Calculated properties

* amorphous SiO2 surface with an OH density of 4.1 nm⁻², reaction O-H* + MoO2Cl2 → O-MoO2Cl* + HCl at a full inhibitor layer of butyltrihydroxysilane (bound by Si(nBu)(OH)3 + H* → SiC4H11O2* + H2O; 2.8 per nm²), 1.45 nm² periodic slab, gas held at 10 Pa: transition-state theory on r2SCAN+rVV10 (remark: not checked against measurements; an unconfirmed saddle; one patch of a glass that a learned potential made; the separated products may be too high; the slab has a lower form; with estimated vibrations) log10 of the net rate per site in s⁻¹ at 250 °C, for this reaction in the absence of competing ones -3.2, log10 of the net rate per site in s⁻¹ at 400 °C, for this reaction in the absence of competing ones -2.7, log10 of the net rate per site in s⁻¹ at 550 °C, for this reaction in the absence of competing ones -2.4